{"compound": "CdHg₆SeTeS₅", "space_group": "Cm", "method": "r2SCAN+D3(BJ)-ATM+SOC", "remark": "doubtful: it includes the strain energy of another functional's geometry", "energy of mixing ΔE_mix (reference states: CdHg₆SeTe₆ and CdHg₆SeS₆, both in space group Imm2) [meV/atom]": 6.720}